{"compound": "amorphous In-Zn-O with In:Zn = 5:1", "system": "In atom (bonded to 6 O at 2.15 to 2.27 Å), quenched sample no. 2, free of defects", "method": "HSE06 on r2SCAN geometries", "remark": "such values missed their lab check, which had only other elements; a learned potential made the glass", "indium-115 quadrupolar coupling C_Q [MHz]": 148}
{"compound": "amorphous SiO2 with 2.1 OSiMe3 and 2.1 OH per nm²", "system": "O atom (in O4Ru; bonded to Ru, and to Si of the surface) of reacted RuO4 (turned into CH3O4Ru (with CH3 from the slab, on Si)), coverage 0.69 per nm²", "method": "PBEsol ΔSCF on r2SCAN+rVV10 geometries", "remark": "its lab check passed, but had no case like this; one small patch, and a learned potential made the glass; the surface is metastable, as it has a lower form; other products may be lower", "O 1s core-electron binding energy (CEBE) from the adsorbate-free substrate's vacuum level on a scale anchored to one measured line [eV]": 536.45, "O 1s BE shift from the substrate signal [eV]": -1.09}